DFT results

[LAK on r2SCAN geometries] non-crystalline InGaZnO4 formed by cooling at 3 kelvin per picosecond, Ga atom (neighbours O at 1.87, 1.88, 1.89, 1.96 and 1.98 Å; nearest metal Zn at 2.82 Å; 4.97 Å from the defect) at an O vacancy (charge +1; the missing O was bonded to 2 Ga and 2 Zn; nearest metals Ga at 1.8 Å, Zn at 2.0 Å, Zn at 2.3 Å, Ga at 2.4 Å and Ga at 3.6 Å) (remark: not checked against measurements; a learned potential made the glass; the isotropic part lacks core polarization; this form is never the stable one in HSE06): a_iso for ⁶⁹Ga = 59.4 MHz, gallium-69 principal hyperfine value of least magnitude = 55.3 MHz, gallium-69 principal hyperfine parameter A of intermediate magnitude = 55.9 MHz, ⁶⁹Ga hyperfine coupling Azz (largest-magnitude principal value) = 67.0 MHz
[r2SCAN] amorphous Ga2O3, Ga atom (neighbours O at 1.87, 1.87, 1.89 and 2.02 Å; nearest metal Ga at 2.77 Å; 1.95 Å from the defect) at an O vacancy holding one H (charge 0; as H on metal; the missing O was bonded to 4 Ga; nearest metals Ga at 1.6 Å, Ga at 2.0 Å, Ga at 2.2 Å, Ga at 2.2 Å and Ga at 3.3 Å) (remark: not checked against measurements; a learned potential made the glass; it may ionize in a larger cell; this method's Ga and In couplings were 30 to 70% too small in two measured radicals; the isotropic part lacks core polarization; this form is never the stable one in HSE06): a_iso for ⁶⁹Ga = 887 MHz, gallium-69 principal hyperfine value of least magnitude = 853 MHz, gallium-69 principal hyperfine parameter A of intermediate magnitude = 855 MHz, ⁶⁹Ga hyperfine coupling Azz (largest-magnitude principal value) = 955 MHz